{"compound": "pristine MgO (100) facet", "system": "surface Mg atom (bonded to 5 O, and to O of the adsorbate; 0.2 Å above the adsorbate-free surface's top heavy atom; one of 2 alike) beside intact adsorbed HCOOH, coverage 0.71 per nm²", "method": "r2SCAN ΔSCF on r2SCAN+rVV10 geometries", "remark": "at best metastable, as a reacted form is lower", "XPS chemical shift of Mg 2p3/2 from the substrate component [eV]": 0.49, "ΔBE_initial(Mg 2p3/2) vs. substrate peak [eV]": 0.22, "final-state (screening) contribution to the Mg 2p3/2 binding energy shift from the substrate line [eV]": 0.27}